Simulation summary

r2SCAN meta-GGA run on copper aluminate (CuAl₂O₄) (space group Fddd, no. 70), germanium substituting for copper, 1 in 4 (remark: doubtful: the cells may differ in a second way, such as a distortion that only some of them made, so their differences needn't come from the stated change) finished: density of states within about 0.4 eV of the Fermi energy = 0.249 states/eV per atom